Computed values

Q: What does r²SCAN give for BaO3 (space group #41)?
A: The crystallographic density D_x is 4.59 g/cm3, the energy relative to competing phases is 103 meV/atom and the cohesive energy E_c is 4.11 eV/atom.

Task: estimate the r²SCAN result for NbMn3Pd12 (space group P4/mmm).
Answer: crystallographic density D_x 10.64 g/cm3, energy relative to competing phases 10 meV/atom, cohesive energy E_c 4.48 eV/atom and DOS at the Fermi level 0.55 per eV per atom

Q: What does r2SCAN+rVV10 give for Pr2C2S (space group #12)?
A: The crystallographic density D_x is 5.75 g/cm3, the energy relative to competing phases is -62 meV/atom and the DOS at the Fermi level is 0.30 per eV per atom.

Q: What does r²SCAN give for Ti3NbIn2N2 (space group P3m1)?
A: The crystallographic density D_x is 7.04 g/cm3, the energy relative to competing phases is 36 meV/atom, the cohesive energy E_c is 5.45 eV/atom and the DOS at the Fermi level is 0.54 per eV per atom.

Q: What does r²SCAN give for Fe4Al3 (space group I4/mmm)?
A: The crystallographic density D_x is 5.79 g/cm3, the energy relative to competing phases is 55 meV/atom, the cohesive energy E_c is 4.39 eV/atom and the DOS at the Fermi level is 0.39 per eV per atom.

Task: estimate the r²SCAN result for aluminum tetraoxycarbide (space group #36).
Answer: crystallographic density D_x 2.74 g/cm3, energy relative to competing phases -2 meV/atom and cohesive energy E_c 6.21 eV/atom

Q: What does r²SCAN give for cubic perovskite LAO?
A: The crystallographic density D_x is 6.54 g/cm3, the energy relative to competing phases is -67 meV/atom and the cohesive energy E_c is 6.82 eV/atom.
In the lab, LaAlO3 (perovskite, R-3c) shows a density of 6.532 g/cm³ (from unit-cell volume).

Q: What does r2SCAN+rVV10 give for Dy2PtSn (space group P21/m)?
A: The crystallographic density D_x is 10.84 g/cm3, the energy relative to competing phases is 11 meV/atom and the DOS at the Fermi level is 0.27 per eV per atom.

Task: estimate the r²SCAN result for ordered Rb0.25K0.75Li3SiO4 (space group #87).
Answer: crystallographic density D_x 2.76 g/cm3, energy relative to competing phases 7 meV/atom and cohesive energy E_c 4.89 eV/atom

Task: estimate the r²SCAN result for SrNdNi2Ge4 (space group #38).
Answer: crystallographic density D_x 6.96 g/cm3, energy relative to competing phases 0 meV/atom and DOS at the Fermi level 0.41 per eV per atom

Q: What does r²SCAN give for Mg3Pd7As4 (space group #12)?
A: The crystallographic density D_x is 7.97 g/cm3, the energy relative to competing phases is 43 meV/atom, the cohesive energy E_c is 3.76 eV/atom and the DOS at the Fermi level is 0.36 per eV per atom.

Q: What does r2SCAN+rVV10 give for Ga2SiS (space group #122)?
A: The crystallographic density D_x is 3.89 g/cm3, the energy relative to competing phases is 55 meV/atom and the cohesive energy E_c is 3.81 eV/atom.